DFT results

r2SCAN+rVV10 with HSE06 band edges gives HfH<sub>2</sub>(112) (I4/mmm) on TiNb<sub>3</sub>O<sub>6</sub>(11-20) (R-3) (remark: this method failed a lab check: a barrier's change between two metals on one substrate) a Schottky barrier to the conduction band of 0.464 eV and a Schottky barrier to the valence band of 0.884 eV.
a dielectric-dependent hybrid+SOC gives BaTiO3/BaSnO3 on SrSnO3(001) (remark: this method failed a lab check: barrier for electrons) an electron barrier from BaTiO<sub>3</sub> into BaSnO<sub>3</sub> of -0.472 eV.